a-InGaZnO<sub>4</sub> obtained at a quenching rate of 3 K ps⁻¹, In atom (neighbours O at 2.04, 2.11, 2.18, 2.21 and 2.23 Å; nearest metal Zn at 3.03 Å; 4.99 Å from the defect) at an O vacancy (charge +1; the missing O was bonded to 3 In; nearest metals In at 2.1 Å, In at 2.2 Å, In at 2.3 Å, Zn at 2.9 Å and Ga at 3.4 Å) by r²SCAN (remark: not checked against measurements; a learned potential made the glass; this method's Ga and In couplings were 30 to 70% too small in two measured radicals; the isotropic part lacks core polarization; this form is never the stable one in HSE06) → isotropic ¹¹⁵In hyperfine coupling 264 MHz, principal ¹¹⁵In hyperfine value (smallest in size) 257 MHz, principal ¹¹⁵In hyperfine value (middle in size) 258 MHz, principal ¹¹⁵In hyperfine value (largest in size) 276 MHz
In-substituted wurtzite AlN (16.7% cation-site substitution), (0001) film biaxially strained by 0%, one Al<sub>40</sub>In<sub>8</sub>N<sub>48</sub> SQS, P reversal in 48 f.u., lowest path found, path unconstrained by r2SCAN+rVV10 → volume per cation site (at the transition state) 22.57 Å³, c/a ratio (at the transition state) 1.633, calculated band gap (at the transition state) 2.91 eV
unsupported 3-cation-layer (010) slab cleaved from ferroelectric o-Hf<sub>0.5</sub>Zr<sub>0.5</sub>O<sub>2</sub> (Pca21), polar axis along c, alternating Hf and Zr planes, clean surfaces by r2SCAN+rVV10 (remark: not checked against measurements; it may have no barrier to the lower form; only metastable) → spacing between cation layers 1 and 2 (counted from the face with the higher vacuum level) 2.712 Å, spacing between cation layers 2 and 3 (counted from the face with the higher vacuum level) 2.269 Å
SiFCH3 adsorbed on Ru(0001) by rev-vdW-DF2 (remark: this method missed its lab check) → formation energy (against CH4(g), SiH4(g), HF(g) and H2(g)) -2.44 eV